Computed values

Y8Si3AsTe4 [No. 166]; r²SCAN+rVV10; width of hyperbolic range: 0.00 eV; mean interband ε2 from 800 to 2500 nm: 5.4
Ag3Ga2Sn2 [No. 2]; r2SCAN; field gradient Vzz (Ga): -5.51 ×10²¹ V/m²; field gradient's asymmetry (Ga): 0.48; quadrupole coupling size (Ga): 22.8 MHz; highest NQR line (Ga): 11.8 MHz; field gradient Vzz (Sn): -8.14 ×10²¹ V/m²; field gradient's asymmetry (Sn): 0.54
La6RuRhPt2 [R3]; r2SCAN; electrons per atom (filled shells, Rh 4d): 8.4; band centre from the Fermi level (filled shells, Rh 4d): -2.57 eV; electrons per atom (filled shells, Pt 5d): 8.9; band centre from the Fermi level (filled shells, Pt 5d): -3.89 eV
Ho5Ru19P12 [No. 189]; r2SCAN; mean Bader basin volume (Ho): 14.6 Å³; mean Bader basin volume (Ru): 15.4 Å³; mean Bader basin volume (P): 13.6 Å³
Zr3WMn8 [No. 1]; r2SCAN; plasma frequency: 1.40 eV; rms Fermi velocity: 1.15 ×10⁵ m/s; resistivity times mean free path: 31.1 ×10⁻¹⁶ Ω m²; lowest plasma frequency: 1.27 eV; highest plasma frequency: 1.59 eV; resistivity times mean free path along best axis: 25.2 ×10⁻¹⁶ Ω m²
RaZrN2 [P4/nmm]; r²SCAN shifted to the HSE06 gap; refractive index at long wavelengths: 2.53; electronic permittivity: 6.42; refractive index at 589 nm: 2.85; birefringence at long wavelengths: 0.111; birefringence at 589 nm: 0.100; onset of direct absorption at 1 per μm: 2.04 eV
Ba2Rh3IrSn4 [No. 115]; r2SCAN; wavelength (dip in reflectance): 650 nm; reflectance (dip in reflectance): 51 %
BaAuPuS3 [Cmcm]; r2SCAN; other spins edge below the valence band top: 1.26 eV; other spins edge above the conduction band bottom: 0.61 eV